DFT results

amorphous InGaZnO4 of low density (4.75 g/cm³), O atom (neighbours Ga at 1.85 Å (which has 4 O), In at 2.13 Å (6 O), In at 2.21 Å (4 O); 4.09 Å from the defect) at interstitial H (charge 0; as a hydroxyl; nearest metals Ga at 2.4 Å, Zn at 2.6 Å, In at 2.7 Å, Ga at 3.2 Å and Zn at 3.2 Å) by HSE06 on r2SCAN geometries (remark: a learned potential made the glass; it may ionize in a larger cell) -> net s spin on the atom (in its PAW sphere) 0.007 electrons, net p spin on the atom (in its PAW sphere) 0.034 electrons